Calculated properties

Formula & System & Theory & Remark & q(E$_{F}$ = E$_{VBM}$), 4H-SiC [e] & Stable charge state for E$_{F}$ at the 4H-SiC conduction band minimum [e] \\
\hline
interstitial O defect in the near-interface region of a SiO$_{2}$/4H-SiC(11-20) stack & 0.8 Å into the amorphous SiO2 from interface 1, bonded to 2 Si at charge +1, bonded to 2 Si at charge -2 & TASK & one site in one model; shallow levels aren't counted; its rebonding leaves an atom further out short of a bond; the defect moves or rebonds away from this site; its depth differs with its charge & -1 & -2 \\